First-principles data

1. gas-phase dissociative ionization e⁻ + AlMe(Me-amd) → Al(Me-amd) + CH3⁺ + 2 e⁻, Me-amd: N,N'-dimethylacetamidinato: r2SCAN-D4//ωB97X-D3(BJ) (remark: not checked against measurements) thermochemical threshold at 0 K 12.31 eV
2. the gas-phase dissociative ionization e⁻ + GeMe2F2 → GeMe2F⁺ + F + 2 e⁻: B2GP-PLYP-D3(BJ)//ωB97X-D3(BJ) (remark: not checked against measurements) thermochemical threshold at 0 K 12.72 eV
3. gas-phase dissociative ionization e⁻ + Mo(NtBu)2Me → Mo(NtBu)Me⁺ + NtBu + 2 e⁻: PBE0-D3(BJ)//ωB97X-D3(BJ) (remark: not checked against measurements) thermochemical threshold at 0 K 10.93 eV
4. the gas-phase dissociative ionization e⁻ + AlH2I → AlHI + H⁺ + 2 e⁻: ωB97M-V//ωB97X-D3(BJ) (remark: not checked against measurements) thermochemical threshold at 0 K 16.99 eV
5. reaction SOF4(g) + e⁻ → SOF3(g) + F⁻(g): r2SCAN-D4//ωB97X-D3(BJ) (remark: not checked against measurements) thermochemical threshold at 0 K 0.25 eV
6. the gas-phase dissociative electron attachment e⁻ + ZrOF2 → ZrF2 + O⁻: B2GP-PLYP-D3(BJ)//ωB97X-D3(BJ) (remark: not checked against measurements; a ground state's spin is unsure) thermochemical threshold at 0 K 6.22 eV
7. dissociative electron capture by gaseous CO(OH)2 to form the HOCO⁻ anion and neutral OH, parent molecule: carbonic acid: B2GP-PLYP-D3(BJ)//ωB97X-D3(BJ) (remark: not checked against measurements) thermochemical threshold at 0 K 3.31 eV
8. gas-phase dissociative electron attachment e⁻ + MoCl(NMe2) → MoCl⁻ + NMe2: CCSD(T)//ωB97X-D3(BJ) (remark: not checked against measurements; a ground state's spin is unsure) thermochemical threshold at 0 K 1.93 eV
9. O-atom loss on electron ionization of gaseous SOF2 (products: SF2⁺ + O + 2 e⁻): ωB97M-V//ωB97X-D3(BJ) (remark: not checked against measurements) thermochemical threshold at 0 K 15.48 eV
10. gas-phase dissociative ionization e⁻ + ZnCl(OPh) → ZnCl⁺ + OPh + 2 e⁻: B2GP-PLYP-D3(BJ)//ωB97X-D3(BJ) (remark: not checked against measurements; spin-contaminated) thermochemical threshold at 0 K 12.01 eV
11. dissociative electron attachment to gas-phase Zr(SiH3)4 forming SiH3⁻ and Zr(SiH3)3: CCSD(T)//ωB97X-D3(BJ) (remark: not checked against measurements) thermochemical threshold at 0 K 1.00 eV
12. gas-phase dissociative ionization e⁻ + GaMeF → GaMe⁺ + F + 2 e⁻: r2SCAN-D4//ωB97X-D3(BJ) (remark: not checked against measurements) thermochemical threshold at 0 K 11.97 eV